DFT results

Cl:Si0.5Ge0.5(100)-(2×1) with both atoms of every dimer singly Cl-terminated, O atom (in OH; bonded to H, and to 2 Si of the surface) of reacted H2O2 (split into 2 × OH (on Si)), 0.82 nm⁻² coverage by r2SCAN ΔSCF on r2SCAN+rVV10 geometries (remark: one random arrangement of the alloy; other products may be lower) → core-level O 1s binding energy (from the vacuum level of the adsorbate-free surface, calibrated to one measured line) 538.49 eV
3C-SiC in F-43m, vanadium-for-C substitution, charge state +1, 2 unpaired electrons, off-site V resembling a vacancy-interstitial pair by r2SCAN → distance from V to C (the 2 nearest C among the neighbors of V and of its starting site) 2.15 Å, stretching force constant between V and C (the 2 nearest C among the neighbors of V and of its starting site) 6.2 eV/Å², distance from V to C (the 3rd nearest C among the neighbors of V and of its starting site) 2.18 Å, stretching force constant between V and C (the 3rd nearest C among the neighbors of V and of its starting site) 6.0 eV/Å², distance from V to Si (the nearest Si among the neighbors of V and of its starting site) 2.22 Å, stretching force constant between V and Si (the nearest Si among the neighbors of V and of its starting site) 14.0 eV/Å²
alpha-Al2O3 in R-3c, pair made of a Ca-for-Al substitution and a Hf-for-Al substitution (Ca(Al)–Hf(Al)), charge -1, spin 1/2, about C3 symmetry, nucleus: Ca with 6 O at 2.09 to 2.29 Å, part of the defect, 2.83 Å from the atom with the most spin by HSE06 (remark: the isotropic part lacks core polarization) → isotropic ⁴³Ca hyperfine coupling a -4.08 MHz, axial ⁴³Ca hyperfine coupling b (A∥ = a + 2b) -0.70 MHz
monoclinic ZrO2 in P21/c, pair made of a Cl-for-O substitution and interstitial H (Cl(O)–H(i)), charge -1, spin 1/2, on the O site with 3 Zr at a mean 2.09 Å, about C1 symmetry, nucleus: Zr with 7 O at 2.05 to 2.28 Å, 3.17 Å from the atom with the most spin by r2SCAN on HSE06 geometries → net spin on the atom (in its Voronoi cell) 0.123 electrons
hexafluorobutadiene adsorbed on hydroxylated monoclinic HfO2(001), with 7.6 bridging OH per nm², coverage 0.95 per nm², intact by ωB97M-V//r2SCAN+rVV10 (remark: not checked against measurements; at best metastable, as a reacted form is lower in r2SCAN+rVV10) → adsorption energy (negative if bound) -0.85 eV
gas-phase reaction ZrCl3(NHiPr) → ZrCl3(NH2) + propene by ωB97M-V//PBE0-D3(BJ) (remark: not checked against measurements) → Gibbs energy of reaction at 298 K and 1 bar 20 kJ/mol, Gibbs energy of reaction at 500 K and 1 bar -21 kJ/mol
amorphous In-Zn-O with In:Zn = 1:3, Zn atom (bonded to 4 O; 3.97 Å from the defect) at interstitial H (charge -1; as a hydroxyl; nearest metals Zn at 2.4 Å, Zn at 2.4 Å, Zn at 2.7 Å, Zn at 2.8 Å and Zn at 2.9 Å) by r2SCAN (remark: such values missed their lab check; a learned potential made the glass; it may ionize in a larger cell; metals trap two of the electrons, and in HSE06 such forms are almost never as stable as charge +1; includes a lasting rearrangement of the glass) → quadrupole coupling C_Q of ⁶⁷Zn 19.1 MHz, field-gradient asymmetry η 0.48
elementary step CH3OH(ad) → CH2OH(ad) + H(ad) on acac-modified Rh(111) (ligand density 1.3 nm⁻²), 1.57 nm² cell, acac: acetylacetonate by rev-vdW-DF2 (remark: this method missed its lab check on clean surfaces' barriers) → activation barrier from the adsorbed reactant 0.64 eV, reverse activation barrier from the separately adsorbed products 0.61 eV